When a substitutional Sc impurity at the Ca site in Ca2NbNi3As4 (calcium niobium nickel arsenide) (C222) (1-in-6 replacement) is calculated with hybrid DFT (HSE06), the electronic DOS in a window of about ±0.4 eV centered on the Fermi energy is 0.353 states/eV per atom. We ran HSEsol on a two-dimensional structure of TiMoReS6 (titanium molybdenum rhenium sulfide) (Cm) (layer count 1) and found that its WF is 5.6 eV. We ran DFT (LDA) on a (100)-oriented surface of Cs5F4Cl (C2/m) (12.5 Å slab) (remark: doubtful: it includes the strain energy of another functional's geometry) and found that its surface formation energy is 0.3 J/m². We ran SOGGA on a neutral vacant Ir site (site 2 of 2) in MnIr3 intermetallic (I4/mmm) (32 atoms per supercell) and found that its electronic DOS in a window of about ±0.4 eV centered on the Fermi energy is 0.954 states/eV per atom, its total spin moment per cell is 0.001 μB and its maximum local spin moment is 2.923 μB.